First-principles data

a (100)-oriented magnesium orthostannate surface (Pbam, No. 55) (13.0 Å slab) was studied in DFT (r2SCAN), where its ionization energy equals 6.8 eV.

Within SevenNet-0 (machine-learned potential), zinc germanium nitride (R3m, No. 160) is found to have a modulus of rigidity (Hill average) of 66.13 GPa, an E_Hill of 173.8 GPa, an elastic stiffness constant C11 of 259.5 GPa, an elastic stiffness constant C12 of 116.2 GPa, an elastic stiffness constant C13 of 88.61 GPa and an elastic stiffness constant C33 of 296.3 GPa.

A nanosheet of 4H-tin disulfide (layer count 3) was studied in PBE0@PBE, where its theoretical direct band gap equals 3.091 eV. Measurements on bulk SnS2 (CdI2 type, P-3m1) find a smallest direct gap of 2.88 eV (single crystal, forbidden direct transitions, optical absorption).

Within PBE+D3(BJ), MoAsF (R3m, No. 160) is found to have an a-axis length of 3.031 Å, a cell length c of 18.05 Å, a theoretical density of 6.586 g/cm^3, a ⟨d_NN⟩ of 2.306 Å and an average interlayer spacing of 6.017 Å.

Within PW91, WPt3 (I4/mmm) is found to have an average DOS within approximately ±0.4 eV of the Fermi level of 0.698 states/eV per atom.

Within SevenNet-0 (machine-learned potential), a neutral O interstitial in In4P3As (R-3m) (32-atom cell, from the pure elements) is found to have a formation enthalpy of -1.5 eV.

Within revPBE, a neutral vacant Sn site in Ag6InSn (Pmm2, No. 25) (periodic cell with 32 atoms) is found to have an average DOS within approximately ±0.4 eV of the Fermi level of 0.280 states/eV per atom.

a (100)-oriented dicobalt carbide surface (Pnnm, No. 58) (4.3 Å slab) was studied in WC, where its magnetic moment per atom equals 0.5 μ_B/atom.